HSE12s+SOC predicts that a (11-20) film of calcium lanthanum phosphide CaLa2P (slab thickness of about 8 Å, indexed in the ordered cell, Ca atoms nearest the surface replaced with Mg) has a theoretical band gap of 0.00 eV.